{"formula": "diamond cubic Si", "sg": "Fd-3m", "case": "H–Fe complex (H_i–Fe_i), charge +1, Cs symmetry, local vibrational mode: the 2nd highest of 2, mainly a stretch of Si-H", "xc": "DFT (r2SCAN)", "share of the mode's kinetic energy (on the defect's H)": 0.98, "angle of the motion from a ⟨100⟩ direction (for the defect's H) [degrees]": 20}
{"formula": "4H-SiC", "sg": "P63mc", "case": "Si on C's site next to interstitial C, 4H polytype, charge 0, C1 symmetry, local vibrational mode: the 2nd highest of 3", "xc": "DFT (r2SCAN)", "remark": "may lie within the host's longitudinal optical band", "share of the mode's kinetic energy (on the defect's C)": 0.47, "share of the mode's kinetic energy (on a C 1.48 Å from the defect's C)": 0.30, "share of the mode's kinetic energy (on a Si 1.77 Å from the defect's C)": 0.08, "share of the mode's kinetic energy (on a Si 1.82 Å from the defect's C)": 0.02, "angle of the motion from the c axis (for the defect's C) [degrees]": 24}